DFT results

tBuCOOH adsorbed on Ru(0001), with a quarter layer of O in hcp hollows (2×2), coverage 0.99 per nm², intact
functional: r2SCAN+rVV10
net Bader charge of the adsorbate: 0.04 e
work function change upon adsorption: -0.94 eV

N2 on Mo(110) with one threefold-hollow O per two surface Mo atoms in a (2×1) arrangement, coverage 0.89 per nm², intact
functional: r2SCAN+rVV10
net Bader charge of the adsorbate: -0.19 e
work function change upon adsorption: -0.03 eV